With DFT-r2SCAN, we obtain for Hf3Cu4Si2 (P-62m, No. 189) a DOS within ~0.4 eV of E_F of 0.310 states/eV per atom.
With MS-PBEl, we obtain for Pt at the Au position (PtAu) in Zr4AuSnC2 (P-6m2, No. 187) (1 in every 4 substituted) a DOS within ~0.4 eV of E_F of 0.502 states/eV per atom.
With DFT-HSE06, we obtain for In substituting for Au (next to 6 Au and 6 Pd) in Pd2Au7 (P-31m) (1 in 21) (remark: doubtful) a DOS within ~0.4 eV of E_F of 0.248 states/eV per atom.
Calculations on Pt at the Cu position (PtCu) (site 4 of 4) in Ag3Cu2 (P4mm, No. 99) (1 in every 16 substituted) with DFT (LDA) yield a DOS within ~0.4 eV of E_F of 0.284 states/eV per atom.
Calculations on Hf at the Ti position (HfTi) (next to 2 Ge, 2 Mo, 3 Si and 4 Ti) in Ti5Mo5Ge3Si3 (Cm, No. 8) (1 in every 10 substituted) with N12 yield a DOS within ~0.4 eV of E_F of 0.609 states/eV per atom.
With HSE12s+SOC, we obtain for Al at the Pt position (AlPt) (site 1 of 2) in RuRh7Pt4 (P-3m1, No. 164) (25% Al doping) a DOS within ~0.4 eV of E_F of 0.814 states/eV per atom.
With DFT (LDA), we obtain for Y3UBi4 (Pm-3m, No. 221) a DOS within ~0.4 eV of E_F of 1.143 states/eV per atom, a spin polarization near the Fermi level of 78.54 %, a Voigt–Reuss–Hill shear modulus of 34.74 GPa, a VRH Young's modulus of 88.85 GPa, a maximum site-projected spin moment of 2.283 Bohr magnetons and an excess enthalpy over a mechanical mixture of Fm-3m UBi and Fm-3m YBi of 12.23 meV/atom.
Calculations on the neutral Ge vacancy (VGe) in Fe6Ge2P (P-62m, No. 189) (periodic cell with 27 atoms) with DFT-HSE06 yield a DOS within ~0.4 eV of E_F of 0.351 states/eV per atom, a spin polarization near the Fermi level of -14.11 %, a net spin magnetisation per cell of 44.28 Bohr magnetons and a maximum site-projected spin moment of 3.011 Bohr magnetons.
Calculations on Co4Al3Ge (Pmmm, No. 47) with DFT-HSE06 yield a DOS within ~0.4 eV of E_F of 0.280 states/eV per atom, a spin polarization near the Fermi level of 5.25 % and a maximum site-projected spin moment of 0.903 Bohr magnetons.
Calculations on Ge at the Ta position (GeTa) in hexagonal ditantalum nitride (P-31m, No. 162) (16.7% Ge doping) with DFT-HSE06 yield a DOS within ~0.4 eV of E_F of 0.281 states/eV per atom.
With DFT (LDA), we obtain for Ru at the Co position (RuCo) (site 6 of 8) in Co4Ni2Cu (P3m1, No. 156) (12.5% Ru doping) a DOS within ~0.4 eV of E_F of 1.159 states/eV per atom, a spin polarization near the Fermi level of -39.83 % and a maximum site-projected spin moment of 1.597 Bohr magnetons.
Calculations on a neutral Cu interstitial in CuPtF6 (P-31c) (48-atom cell) with DFT-PBEsol yield a DOS within ~0.4 eV of E_F of 0.394 states/eV per atom, a spin polarization near the Fermi level of -80.11 %, a net spin magnetisation per cell of 5 Bohr magnetons and a maximum site-projected spin moment of 0.657 Bohr magnetons.
With DFT-PBEsol, we obtain for TaAg5Pt3 (Imm2) a DOS within ~0.4 eV of E_F of 0.478 states/eV per atom.
With DFT-r2SCAN, we obtain for Li at the Ni position (LiNi) in RhNi2Al3 (P4/mmm, No. 123) (1 in every 8 substituted) a DOS within ~0.4 eV of E_F of 0.360 states/eV per atom.
With DFT-PBEsol, we obtain for Ti at the Nb position (TiNb) in HfNb2Mo3 (P4/mmm, No. 123) (1 in every 8 substituted) a DOS within ~0.4 eV of E_F of 1.062 states/eV per atom.
Calculations on the neutral Cu vacancy (VCu) in IrCu2Al9 (P4/mmm, No. 123) (periodic cell with 48 atoms) with HISS yield a DOS within ~0.4 eV of E_F of 0.261 states/eV per atom.